First-principles data

ScGa2AlO6 (R3) (+2.4% uniaxial strain along [0001]) was studied in GLLB-SC, where its electron band mass equals 0.42 m₀.